Calculated properties

With PET-OMat-S (machine-learned potential), we obtain for Ga2PCl [R-3m] (remark: without LO-TO splitting) a highest zone-center phonon frequency of 239 cm⁻¹.
Calculations on SnTaZrSe6 [P3m1] with LAK yield a density of states within about 0.2 eV of the Fermi level of 0.292 states/eV per atom.
With Tersoff (force field), we obtain for SiO2 [Imma] (+1.6% biaxial strain in the (100) plane) an energy relative to the unstrained cell of 3.718 meV/atom and a mean in-plane stress, positive in tension of 1.894 GPa.
Calculations on BiNaSe2 [Fd-3m] with PBE+D3 yield a theoretical band gap of 1.4 eV.
With revPBE, we obtain for orthorhombic nickel germanide a density of states within about 0.2 eV of the Fermi level of 0.298 states/eV per atom.
Calculations on AgLi [Pm-3m] (using the ScAg cell parameters) with DFT (PBEsol) yield a density of states within about 0.2 eV of the Fermi level of 0.300 states/eV per atom, a mean Fermi velocity of 10.04 10⁵ m/s, an elastic constant C11 of 9.08 GPa, an elastic constant C12 of 11.95 GPa and an elastic constant C44 of 18.87 GPa.
With PET-OMat-S (machine-learned potential), we obtain for Ir2ScY4Mg [R-3m] a bulk modulus of 76 GPa.
With DFT-LDA, we obtain for SiP2O7 (silicon pyrophosphate) [P6_3/m] (biaxially strained by +3% in the (0001) plane) an energy relative to the unstrained cell of 9.576 meV/atom and a mean in-plane stress, positive in tension of 4.347 GPa.
With optB86b-vdW, we obtain for a sheet of ZrSSe (+1% biaxial strain in its plane) (remark: doubtful) an ionization potential of 6.1 eV.
With PET-OMat-S (machine-learned potential), we obtain for Sn2AuCu5 [Amm2] a bulk modulus of 101 GPa.
With DFT-LDA, we obtain for SrBrI [P3m1] a volume of 38 Å³ per atom.
Calculations on HfSiO4 (hafnium silicate) [Cmmm] with DFT (PBEsol) (remark: doubtful) yield a theoretical band gap of 1.8 eV. Experimentally, HfSiO4 (amorphous) has a band gap of 6.0 eV.
With r2SCAN meta-GGA, we obtain for Ga7Pt3 [Im-3m] (remark: doubtful: it includes the strain energy of another functional's geometry) a formation energy of -0.6 eV per atom.
With DFT-LDA, we obtain for Si6GeSn5 [Cm] a formation energy of 0.2 eV per atom.
With DFT (PBEsol), we obtain for AlGa2YN4 [Pm] a mean distance from the Y site to its 4 nearest neighbours of 2.189 Å.
With rev-vdW-DF2, we obtain for BiAuNCl [R3m] a formation energy of 0.4 eV per atom.